Simulation summary

red HgI2 | GLLB-SC | average electron effective mass: 0.21 m0 [experimental value: HgI2 (phase not stated): electron mass 0.39 m_e (along c, polaron mass, at 5 K or lower, cyclotron resonance)]
CsRbCd2Br6 [Fm-3m] | rev-vdW-DF2 | average electron effective mass: 0.14 m0
α-ZrNBr | DFT-LDA (remark: doubtful) | average electron effective mass: 0.42 m0
YGaInN3 [Cc] | DFT (PBE) | average electron effective mass: 0.33 m0
Cs2SnCl6 [I4/mmm] | r2SCAN meta-GGA | average electron effective mass: 0.61 m0
La2YLuO6 [P3m1] | DFT (PBE) | average electron effective mass: 1.09 m0
ScAlNb2O8 [C222] | r2SCAN meta-GGA (remark: doubtful) | average electron effective mass: 0.53 m0
SnSi5 [I-4m2] | DFT-LDA (remark: doubtful: the gap is so narrow that the bands may be inverted) | average electron effective mass: 0.28 m0
Ti4PdPt3SnSi3 [R3m] | DFT (PBEsol) | average electron effective mass: 0.58 m0
Al5PSb3As [Cm] | DFT (PBEsol) | average electron effective mass: 0.37 m0
LiNbO3-type MgSiO3 | DFT (PBEsol) | average electron effective mass: 0.40 m0
Cs2PbCdBrCl5 [Pmmm] | r2SCAN meta-GGA | average electron effective mass: 0.35 m0
Ga2AlInO6 [R3] | DFT-LDA | average electron effective mass: 0.25 m0
Sr2HfTiO6 [I4/m] | DFT (PBEsol) (remark: doubtful) | average electron effective mass: 0.77 m0
BaSrZrTiO6 [Pmmm] | SCAN | average electron effective mass: 0.64 m0
H4SnN2F2 [C2/m], sheet, 1 layer | r2SCAN meta-GGA | average electron effective mass: 0.48 m0
In3Al2GaP3As3 [Cm] | DFT (PBEsol) | average electron effective mass: 0.07 m0
ordered Mo0.25W0.75O3 [Im-3m] | DFT (PBEsol) (remark: doubtful: the gap is so narrow that the bands may be inverted) | average electron effective mass: 0.21 m0
CaPbTi2O6 [Pmm2] | r2SCAN meta-GGA (remark: doubtful) | average electron effective mass: 0.88 m0
Sn2GeZnO4 [Pm] | rVV10 | average electron effective mass: 0.68 m0
MoO3-II [P21/m], sheet, 1 layer | vdW-DF-C09 | average electron effective mass: 0.64 m0
MgZnGeSiN4 [P1] | r2SCAN meta-GGA | average electron effective mass: 0.29 m0
WMoSSe3 [Pmn21] | PBE+D3(BJ) (remark: doubtful) | average electron effective mass: 0.51 m0
Be3ZnS2Te2 [R3m] | DFT (PBE) | average electron effective mass: 0.26 m0